HSE06 predicts that chromium substituting for aluminum in AlSb has a distance between Cr and its nearest neighbor Sb in the +1 charge state of 2.69 Å, a magnitude of the Cr displacement from its lattice site for defect charge +1 of 0.12 Å, a distance between Cr and its nearest neighbor Sb in the 0 charge state of 2.67 Å, a magnitude of the Cr displacement from its lattice site for defect charge 0 of 0.06 Å, a distance between Cr and its nearest neighbor Sb in the -1 charge state of 2.68 Å and a magnitude of the Cr displacement from its lattice site for defect charge -1 of 0.01 Å.

r2SCAN+rVV10 predicts that chromium substituting for gallium in GaSb has a distance between Cr and its nearest neighbor Sb in the 0 charge state of 2.63 Å, a magnitude of the Cr displacement from its lattice site for defect charge 0 of 0.01 Å, a distance between Cr and its nearest neighbor Sb in the -1 charge state of 2.64 Å and a magnitude of the Cr displacement from its lattice site for defect charge -1 of 0.03 Å.